First-principles data

Pd2Ge2S4TeSe (Cm) was studied in HSE06 hybrid DFT (remark: doubtful: it includes the strain energy of another functional's geometry), where its mixing enthalpy with respect to C2/m PdGeS2Se and C2/m PdGeS2Te equals 0.969 meV per atom.